DFT results

When YSeCl (Pmmn, orthorhombic) (gap: HSE06, wavelength: 589, thickness: 500) is calculated with r2SCAN+D4 with independent particles and HSE06's gap, at 589 nm, the index of refraction at λ = 589 nm (if hν is below the direct bandgap) is 2.26 and the birefringence Δn at 589 nm for a photon energy below the direct gap is 0.316.
When cubic Li2S (gap: HSE06, wavelength: 589, thickness: 500) is calculated with r2SCAN with independent particles and HSE06's gap, at 589 nm, the index of refraction at λ = 589 nm (if hν is below the direct bandgap) is 1.99 and the birefringence Δn at 589 nm for a photon energy below the direct gap is 0.000.
We ran r2SCAN+rVV10 with independent particles and HSE06's gap, at 589 nm on AuLi3S2 (Ibam, orthorhombic) (gap: HSE06, wavelength: 589, thickness: 500) and found that its index of refraction at λ = 589 nm (if hν is below the direct bandgap) is 2.45 and its birefringence Δn at 589 nm for a photon energy below the direct gap is 0.058.
We ran r2SCAN with independent particles and HSE06's gap, at 589 nm on KSiBO4 (Pna21, orthorhombic) (gap: HSE06, wavelength: 589, thickness: 500) and found that its index of refraction at λ = 589 nm (if hν is below the direct bandgap) is 1.58 and its birefringence Δn at 589 nm for a photon energy below the direct gap is 0.011.
We ran r2SCAN with independent particles and G0W0's gap, at 589 nm on SnHfS3 (Pnma, orthorhombic) (gap: G0W0, wavelength: 589, thickness: 500) and found that its index of refraction at λ = 589 nm (if hν is below the direct bandgap) is 2.91 and its birefringence Δn at 589 nm for a photon energy below the direct gap is 0.142.
When CaCdSe4C4N4 (P-1, triclinic) (gap: own, wavelength: 589, thickness: 500) is calculated with r2SCAN with independent particles and r2SCAN's gap, at 589 nm, the index of refraction at λ = 589 nm (if hν is below the direct bandgap) is 2.10 and the birefringence Δn at 589 nm for a photon energy below the direct gap is 0.684.
We ran r2SCAN with independent particles and HSE06's gap, at 589 nm on zircon-type LuPO4 (I41/amd) (gap: HSE06, wavelength: 589, thickness: 500) and found that its index of refraction at λ = 589 nm (if hν is below the direct bandgap) is 1.78 and its birefringence Δn at 589 nm for a photon energy below the direct gap is 0.068.
When Cd(HCO2)(OH) (Pmn21, orthorhombic) (gap: HSE06, wavelength: 589, thickness: 500) is calculated with r2SCAN with independent particles and HSE06's gap, at 589 nm, the index of refraction at λ = 589 nm (if hν is below the direct bandgap) is 1.71 and the birefringence Δn at 589 nm for a photon energy below the direct gap is 0.178.